| compound | symmetry | case | functional | remark | result |
|---|---|---|---|---|---|
| TiW2Re4 | I4mm | - | PET-MAD-S 1.6 (machine-learned potential) | - | volume per atom 15.2 Å^3/atom |
| C3H5AuClN | P21/m | - | HSE06+D3 | - | calculated band gap 4.87 eV |
| Zr2RuGe2 | P4/mbm | - | PET-OMat-S (machine-learned potential) | - | VRH shear modulus G 90.68 GPa; VRH Young's modulus 226.6 GPa; elastic tensor component C11 267.9 GPa; elastic tensor component C12 129.2 GPa; elastic tensor component C13 89.46 GPa; elastic tensor component C33 219.6 GPa |
| MgMoO4 | C2/c | - | rVV10 | - | lowest q = 0 optical phonon frequency ν_opt (minus sign if imaginary) 97.60 1/cm |
| CuFe2Se4 | C2/m | - | HSE06 | doubtful: the cell isn't fully relaxed | magnetic moment per atom 0.71 Bohr magnetons per atom |
| NbMnSe5 | P21/m | - | HSE06 | not the ground state | calculated band gap 0.00 eV |
| CuSiF6 | P-31c | on the lattice of CuGeF6 | PBEsol | - | maximum local spin moment 0.785 Bohr magnetons |
| Mo2SSe3 | P21/m | - | PET-OMAD-S+D3(BJ) (machine-learned potential) | - | volume per atom 18.1 Å^3/atom |